Calculated properties

| crystal | symmetry | method | transmittance of daylight through a film 200 nm thick [%] | plasmonic quality −ε1/ε2 at 555 nm | reflectance at 555 nm [%] | contrast of the reflectance between polarisations at 555 nm [points] |
|---|---|---|---|---|---|---|
| Y4Ge3 | I-43d | r2SCAN | 0.00 | 0.00 | 47 | 0 |
| CuPt-ordered In2SbAs | R3m | r2SCAN | 0.00 | 0.00 | 39 | 1 |
| CaCuBi | P6₃/mmc | r2SCAN | 0.00 | 0.00 | 58 | 1 |
| Co3Sn2S2 | R-3m | r2SCAN | 0.00 | 0.00 | 42 | 8 |
| CaPr₂Cu₄P₄ | P3̄m1 | r2SCAN | 0.00 | 0.00 | 46 | 8 |
| ditungsten trinitride | Cm | r2SCAN | 0.00 | 0.00 | 42 | 7 |
| Ca₅GeSi₂ | I4/mcm | r2SCAN | 0.00 | 0.00 | 48 | 4 |
| InAlBi₂ | I4̄2d | r2SCAN | 0.00 | 0.00 | 38 | 2 |